crystal & symmetry & theory & result & experiment \\
\hline
BiTiBO5 & P21/c & r2SCAN & density 6.38 g/cm3; signed distance to the hull of all other phases (positive above) 46 meV atom⁻¹; cohesive energy 5.87 eV per atom & - \\
LuHg$_3$ & P6$_3$/mmc, No. 194 & r2SCAN+rVV10 & density 14.63 g/cm3; signed distance to the hull of all other phases (positive above) -41 meV atom⁻¹; cohesive energy 2.07 eV per atom; density of states at the Fermi energy 0.42 per eV per atom & - \\
spinel zinc gallate & Fd$\bar{3}$m, No. 227 & r2SCAN & density 6.18 g/cm3; signed distance to the hull of all other phases (positive above) -54 meV atom⁻¹; cohesive energy 4.66 eV per atom & density = 6.17 g/cm³ (spinel, single crystal) \\
Zr3Ga & P63/mmc & r2SCAN & density 6.90 g/cm3; signed distance to the hull of all other phases (positive above) 70 meV atom⁻¹; cohesive energy 5.31 eV per atom; density of states at the Fermi energy 0.66 per eV per atom & - \\
CuNbCl$_6$ & P3, No. 143 & r2SCAN+D4 & density 3.11 g/cm3 & - \\
Pt$_2$HgZn & P4/mmm, No. 123 & PBE & density 16.69 g/cm3; signed distance to the hull of all other phases (positive above) 62 meV atom⁻¹; cohesive energy 3.36 eV per atom; density of states at the Fermi energy 0.26 per eV per atom & - \\
Sr2UO5 & P21/c & r2SCAN & density 6.30 g/cm3; signed distance to the hull of all other phases (positive above) -10 meV atom⁻¹; cohesive energy 6.31 eV per atom & density = 6.08 g/cm³ (294.65 K) \\
PbHgF$_6$ & R$\bar{3}$, No. 148 & r2SCAN & density 6.78 g/cm3; signed distance to the hull of all other phases (positive above) -11 meV atom⁻¹; cohesive energy 2.97 eV per atom & - \\
FeOCl-type zirconium nitride chloride & - & rev-vdW-DF2 & density 3.93 g/cm3; signed distance to the hull of all other phases (positive above) 56 meV atom⁻¹ & - \\
Na$_2$Au$_3$Sn & R$\bar{3}$m, No. 166 & r2SCAN & density 9.79 g/cm3; signed distance to the hull of all other phases (positive above) 34 meV atom⁻¹; cohesive energy 2.97 eV per atom; density of states at the Fermi energy 0.25 per eV per atom & - \\
SrRhSi & P2$_1$3, No. 198 & r2SCAN & density 5.36 g/cm3; signed distance to the hull of all other phases (positive above) 71 meV atom⁻¹; cohesive energy 4.74 eV per atom; density of states at the Fermi energy 0.80 per eV per atom & - \\
AgCrGeS4 & C2/m & r2SCAN & density 4.02 g/cm3; signed distance to the hull of all other phases (positive above) 27 meV atom⁻¹; cohesive energy 3.72 eV per atom & - \\